First-principles data

With ωB97M-V//ωB97X-D3(BJ), we obtain for gaseous SiMe3Br (name: bromotrimethylsilane) (remark: the ion is at best metastable) a weight of Si-centered 3p orbitals in the fragmented anion's excess-electron orbital of 66 %, a weight of H-centered 1s orbitals in the fragmented anion's excess-electron orbital of 10 %, a weight of Si-centered 3s orbitals in the fragmented anion's excess-electron orbital of 9 %, a weight of C-centered 2p orbitals in the fragmented anion's excess-electron orbital of 8 % and a square root of the mean-square radius of the fragmented anion's excess-electron orbital of 1.9 Å. With ωB97M-V//ωB97X-D3(BJ), we obtain for gaseous SiCl2(OH2) (name: aquadichlorosilicon) a weight of Si-centered 3p orbitals in the fragmented anion's excess-electron orbital of 85 %, a weight of Cl-centered 3p orbitals in the fragmented anion's excess-electron orbital of 12 % and a square root of the mean-square radius of the fragmented anion's excess-electron orbital of 1.9 Å.